First-principles data

[rev-vdW-DF2] a 5-atom Sb cluster on Si(100)-(2×1), with one H on each dimer atom, lowest form found, unreacted with the surface (remark: the same calculation in r2SCAN+rVV10 missed its lab check; rests on an intact structure that is metastable against reacting with the surface): Eb = [n E_adatom/slab − E_cluster/slab − (n − 1) E_slab]/n = 1.90 eV, single-atom removal energy, referenced to an isolated adatom on the surface = 1.36 eV, E_frag (3 + 2 atoms, fragments adsorbed) = 2.23 eV